compound	system	functional	remark	result
a Si dangling bond (backed by two Si and one O) near the interface of Al2O3 on Si(001)	0.6 Å into the Si from interface 2, the lower (001) face of Si against Al2O3	hybrid DFT (HSE06)	one site in one model; this method failed its lab check	E − E_v of Si for the vertical +1 → 0 transition 0.78 eV; structural relaxation energy after vertical charging, q = +1 to q = 0 0.47 eV; E − E_v of Si for the vertical 0 → +1 transition -0.09 eV; structural relaxation energy after vertical charging, q = 0 to q = +1 0.39 eV; ΔQ (+1/0) 3.1 amu^½ Å
nitrided SiO2 on Si(001)	Si dangling bond (backed by three Si, a centre of the Pb family) near the interface, 1.0 Å into the Si from interface 1	hybrid DFT (HSE06)	one site in one model; this method failed its lab check	E − E_v of Si for the vertical 0 → -1 transition 1.33 eV; structural relaxation energy after vertical charging, q = 0 to q = -1 0.28 eV; E − E_v of Si for the vertical -1 → 0 transition 0.55 eV; structural relaxation energy after vertical charging, q = -1 to q = 0 0.50 eV; ΔQ (0/-1) 3.2 amu^½ Å